When YRh$_{2}$GaBC (space group Fmm2) is calculated with WC (remark: doubtful: it includes the strain energy of another functional's geometry), the enthalpy of mixing ΔH$_{mix}$ from the I4/mmm end members YRh$_{2}$B$_{2}$C and YRh$_{2}$Ga$_{2}$C is -1.981 meV per atom.
When Y2Rh4GaB3C2 (space group Amm2) is calculated with DFT-r2SCAN (remark: doubtful: the cell and its end members may not have kept one structure), the enthalpy of mixing ΔH$_{mix}$ from the I4/mmm end members YRh$_{2}$B$_{2}$C and YRh$_{2}$Ga$_{2}$C is 57.66 meV per atom.